Calculated properties

We ran optB88-vdW//rev-vdW-DF2 on Rh(acac)3* → Rh(CH$_3$C(O)CHC(CH$_2$)O)(acac)2* + H* on Rh(211) with 10.1 H nm⁻² preadsorbed (1.78 nm² cell, acac: acetylacetonate) (remark: the same calculation in rev-vdW-DF2 missed its lab check on clean surfaces' barriers; any barrier to entering the layer is left out) and found that its E$_{TS}$ − E(gas-phase reactant) is -1.47 eV. We ran ωB97M-V//ωB97X-D3(BJ) on the gas-phase oxidative addition Ru(cod)(CO)2 + SiH2Cl2 → Ru(SiH2Cl)(cod)Cl(CO)2 (cod: 1,5-cyclooctadiene) (remark: this method missed its lab check on transition metals' reaction enthalpies) and found that its heat of reaction ΔH at 298 K is -118.3 kJ/mol, its reaction free energy ΔG at 100 °C and 1 bar is -48.6 kJ/mol, its reaction free energy ΔG at 200 °C and 1 bar is -29.8 kJ/mol, its reaction free energy ΔG at 300 °C and 1 bar is -11.1 kJ/mol and its reaction free energy ΔG at 400 °C and 1 bar is 7.5 kJ/mol. We ran r²SCAN+rVV10 on the band of the O-H stretch of OH bonded to La and Si (one mode per cell) at the reacting site after the step La-O-H* + HfCl4 → La-O-HfCl3* + HCl (earlier: LaCp3 binds at O-H and loses Cp as CpH, then H2O replaces the grafted group's Cp with OH, releasing CpH (twice)) on α-cristobalite SiO$_2$(101) surface with 4.9 single silanol groups per nm² (lateral cell size 1.6 nm²) (remark: not checked against measurements; the product may have lower forms) and found that its infrared band strength per cell for out-of-plane polarisation is 1.9 km/mol. We ran r²SCAN+rVV10//rev-vdW-DF2 on Ru(MeCp)2 adsorbed on Ru(0001) precovered with 7.5 NH per nm² (simulation cell of 1.59 nm² in the surface plane) (remark: the same calculation in rev-vdW-DF2 missed its lab check on clean surfaces; the layer has a lower arrangement that the search missed; it binds differently on the clean surface) and found that its ΔE$_{ads}$ relative to the clean surface (positive = weaker adsorption) is 0.45 eV. When an O atom (bonded to 2 In, 1 Ga and 1 Zn; 3.27 Å from the defect) at an O vacancy (charge 0; the missing O was bonded to 2 In and 1 Ga; nearest metals Ga at 1.4 Å, In at 2.0 Å, In at 2.0 Å, Ga at 3.1 Å and Zn at 3.1 Å) in low-density amorphous InGaZnO$_4$ (4.75 g/cm³) is calculated with LAK on r²SCAN geometries (remark: such values missed their lab check; a learned potential made the glass), the ¹⁷O C_Q is 3.87 MHz. We ran transition-state theory on r²SCAN+rVV10 on the reaction Ga(CH3)3(g) + H* → Ga(CH3)2* + CH4(g) (exchange with a surface group; the two bonds swap partners) at a surface Ge atom next to Si on H-saturated Si(001)-(2×1) surface (periodic cell with a 2.36 nm² cross section) (remark: not checked against measurements) and found that its log10 of the reaction rate per free site (s⁻¹) from the gas phase at 1 Torr and 400 °C is -2.2, its log10 of the reaction rate per free site (s⁻¹) from the gas phase at 1 Torr and 600 °C is -1.4, its log10 of the reaction rate per free site (s⁻¹) from the gas phase at 1 Torr and 800 °C is -0.8, its log10 of the reaction rate per free site (s⁻¹) from the gas phase at 1 Torr and 1000 °C is -0.4, its base-10 logarithm of the forward reaction rate constant (s⁻¹) from the adsorbed complex at 400 °C is 5.9 and its base-10 logarithm of the forward reaction rate constant (s⁻¹) from the adsorbed complex at 600 °C is 7.3. When ZrCl$_4$ on hydroxylated MgO(111) with a bridging-OH density of 13.1 per nm² (undissociated, 1.09 molecules/nm²) is calculated with r²SCAN+rVV10, the deformation energy of the surface is 1.55 eV, the adsorbate distortion energy is 3.24 eV, the adsorbate-surface interaction energy E$_{int}$ at the adsorbed geometry is -7.42 eV, the dispersion component of the adsorption energy from the nonlocal correlation functional is -0.55 eV, the ΔZPE of adsorption is 0.03 eV and the largest harmonic wavenumber of the adsorbed species is 316 cm^-1. We ran DFT (r2SCAN) on diffusion of the Ni vacancy along the coincidence interface of Si-terminated NiSi2(111) with N-terminated TiN(111) (coincidence-site match of 7:12 surface cells, θ = 10.9°, TiN strain -2.8%, -2.8%) (remark: this method missed its lab check; an idealized interface) and found that its defect segregation energy with respect to bulk NiSi$_2$ (negative = bound) is -1.88 eV. When a single C adatom on monolayer MoSe$_2$ is calculated with r²SCAN+rVV10 (remark: the adatom is metastable, as it's lower once it enters or rearranges the surface), the nearest-neighbor Mo distance at the lowest-energy site is 2.07 Å, the adsorption height at the most stable site, measured from the clean surface's topmost atom is -1.66 Å, the Bader partial charge at the energetically preferred site is -0.75 e and the Hirshfeld spin moment (absolute value) of the adsorbed atom at its global-minimum adsorption site is 0.00 Bohr magnetons. We ran PBEsol on rescaled r²SCAN geometries on a free-standing 3.02 nm thick (0001) film of MoP (space group P$\bar{6}$m2) (19 atomic layers, Mo-terminated on both sides, ordered N adlayer of 5.5 atoms/nm² on the top surface) and found that its DOS(E$_F$) normalised by the number of atoms in the conductor is 0.495 states/(eV atom). We ran DFT (r2SCAN) on a Ga atom (bonded to 4 O; 3.59 Å from the defect) at an O vacancy (charge 0; the missing O was bonded to 2 Ga and 1 Zn; nearest metals Ga at 1.5 Å, Ga at 1.6 Å, Zn at 3.3 Å, Ga at 3.3 Å and Ga at 3.5 Å) in amorphous Ga-Zn oxide (Ga:Zn = 2:1) (remark: such values missed their lab check; a learned potential made the glass) and found that its C_Q(⁷¹Ga) is -15.3 MHz and its η$_Q$ is 0.53. When the aqueous cleavage of the Si-O bond of SiF3-OGa(OH)2(H2O) (a cluster model of a silicate of Ga) by water (helped by H3PO4) (3 further explicit waters, etchant at 1 mol/L, associative path) is calculated with PBE0-D3(BJ)/SMD//B3LYP-D4 (remark: this method missed its lab check; the vibrations don't confirm a saddle; includes the metal's uptake of water; the metal may hold too few waters; forms with a further bridge, which can be much lower, were left out), the Gibbs energy ΔG at 25 °C of transition state 3 (silicon–oxygen bond cleavage accompanied by hydrogen transfer) referenced to infinitely separated reactants is 17.8 kJ/mol.